Computed values

compound & space group & functional & remark & enthalpy of formation [eV/atom] & experiment \\
\hline
PtPd$_3$S$_8$ & No. 164 & SevenNet-0 (machine-learned potential) & doubtful: it includes the strain energy of another functional's geometry & -0.17 & - \\
Ru$_6$NbTi & No. 123 & PBEsol & - & -0.15 & - \\
TaBiSrBaO$_6$ & No. 8 & r2SCAN & - & -2.76 & - \\
MgSn$_3$Se$_2$Te$_2$ & No. 160 & MS-B86bl & doubtful: it includes the strain energy of another functional's geometry & -0.45 & - \\
ordered Hf$_{0.5}$Ti$_{0.5}$As$_{0.5}$P$_{0.5}$ & No. 186 & MS2 & - & -1.19 & - \\
YClI$_2$ & No. 12 & LDA & - & -2.04 & - \\
AlRhMg & No. 189 & optB88-vdW & doubtful: it includes the strain energy of another functional's geometry & -0.59 & - \\
ZnCuAs & No. 186 & r²SCAN+D4 & doubtful: it includes the strain energy of another functional's geometry & -0.09 & - \\
RuZrLiP & No. 216 & LDA & - & -0.71 & - \\
NaN$_3$ (sodium azide) & No. 140 & LDA & doubtful: it includes the strain energy of another functional's geometry & -0.31 & NaN3 (R-3m): formation enthalpy 21.7 kJ/mol (298.15 K) \\
AlCu$_2$Ni & No. 139 & r2SCAN & - & -0.26 & - \\
VGe2 & P6222 & optB88-vdW & doubtful: it includes the strain energy of another functional's geometry & -0.10 & - \\
ZrCuInAl & Pmmm & r²SCAN+SOC & - & -0.34 & - \\
PdMn$_3$As & No. 115 & HSE06 & - & -0.11 & - \\
Cu$_4$Al$_2$Ca & No. 139 & r2SCAN & - & -0.25 & - \\
In$_6$P$_2$AsSb$_3$ & No. 156 & r2SCAN & - & -0.25 & - \\